DFT results

crystal, space group, case, theory, remark, result
PbPdTi, No. 216, -, DFT-LDA, -, hole mass (harmonic mean over directions) 0.836 m_e; shear modulus (Hill average) 44.31 GPa; Young's modulus (Hill average) 119.6 GPa; elastic constant C11 180.8 GPa; elastic constant C12 109.1 GPa
InTlNa2Br4, No. 2, -, DFT (PBEsol), -, hole mass (harmonic mean over directions) 0.225 m_e; energy relative to the P2/m order with 46% unlike pairs 12.54 meV/atom
BiRbS2, No. 160, -, WC, doubtful, hole mass (harmonic mean over directions) 1.888 m_e
C22H18N4O6S2, P21/c, +0.5% uniaxial strain along [100], DFT-LDA, -, hole mass (harmonic mean over directions) 5.234 m_e
KMnBiCl6, P312, -, DFT (PBEsol), doubtful, hole mass (harmonic mean over directions) 3.649 m_e
GaAgSO, No. 7, "50% unlike-species pairs, P1 ordering", DFT-LDA, -, hole mass (harmonic mean over directions) 1.114 m_e; energy relative to the I212121 order 13.07 meV/atom
Al5PSb4, No. 160, -, DFT-LDA, doubtful: the gap is so narrow that the bands may be inverted, hole mass (harmonic mean over directions) 0.193 m_e
Tl3K3H4F2, No. 5, in the Cs3K3H4F2 lattice, HSE12s, doubtful, hole mass (harmonic mean over directions) 0.622 m_e
GaCaAsO, No. 186, -, PBEsol+D3(BJ), -, hole mass (harmonic mean over directions) 0.203 m_e
C3H7NO2, No. 2, -, r2SCAN+D3(BJ)-ATM, doubtful, hole mass (harmonic mean over directions) 7.687 m_e
AuAgLa2O4, No. 2, -, PBEsol+D3(BJ), doubtful, hole mass (harmonic mean over directions) 0.862 m_e
Pb4BeS3Se2, No. 139, -, DFT (PBEsol), -, hole mass (harmonic mean over directions) 0.416 m_e
Sc2NaAsO6, No. 146, -, HLE17, doubtful, hole mass (harmonic mean over directions) 8.553 m_e
Cu3Mg2SbO6, No. 167, -, DFT (r2SCAN), doubtful, hole mass (harmonic mean over directions) 4.108 m_e
Ag2Cs4AsP, No. 38, -, vdW-DF-cx, -, hole mass (harmonic mean over directions) 1.083 m_e
BiAgCs2Br6 double perovskite, -, -, DFT-LDA, -, hole mass (harmonic mean over directions) 0.341 m_e
Al2CuAgO4, P-6m2, -, DFT-LDA, doubtful, hole mass (harmonic mean over directions) 7.518 m_e
fergusonite NbYO4, -, [100]–[010] shear strain: +1.12%, DFT (r2SCAN), -, hole mass (harmonic mean over directions) 1.821 m_e; energy relative to the unstrained cell 0.296 meV/atom; shear stress 0.641 GPa
C10H6O6, No. 15, under 3 GPa, DFT-LDA, -, hole mass (harmonic mean over directions) 2.025 m_e
AgC2N3, No. 62, -, LAK, -, hole mass (harmonic mean over directions) 1.223 m_e
C6H4F4I2N2, No. 2, -, DFT-LDA, doubtful, hole mass (harmonic mean over directions) 1.299 m_e
Cs2GeClBr3, Immm, -3% biaxial strain in the (001) plane, DFT (PBEsol), -, "hole mass (harmonic mean over directions) 0.113 m_e; energy relative to the unstrained cell 11.29 meV/atom; mean in-plane stress, positive in tension -1.768 GPa"
ZnCd2Mg2Se5, No. 44, -, DFT (r2SCAN), -, hole mass (harmonic mean over directions) 0.428 m_e; median energy of the optical transitions 5.984 eV
AlGa4P5, No. 160, +2.4% (0001) biaxial strain, DFT (r2SCAN), -, hole mass (harmonic mean over directions) 0.257 m_e
AuScBa2O6, No. 225, -, MS-PBEl, -, hole mass (harmonic mean over directions) 3.002 m_e
MgZnPbCrO6, R3, -, HLE17, -, hole mass (harmonic mean over directions) 1.456 m_e
K2CaSe2, No. 164, -, MS0, -, hole mass (harmonic mean over directions) 2.633 m_e
ScInTe3, Cmc21, -, TASK, -, hole mass (harmonic mean over directions) 0.528 m_e
CuSiO3, No. 51, -, r2SCAN+D3(BJ), not the ground state; doubtful, hole mass (harmonic mean over directions) 2.156 m_e
KFr3Br4, No. 65, "ε_[010] = -1.5%, uniaxial", hybrid DFT (HSE06), doubtful, hole mass (harmonic mean over directions) 1.280 m_e
Cu2YLaCa2Se6, No. 6, -, DFT (r2SCAN), doubtful, hole mass (harmonic mean over directions) 0.929 m_e
tetragonal CHN, -, under 1 GPa, r2SCAN+D4, doubtful, hole mass (harmonic mean over directions) 2.311 m_e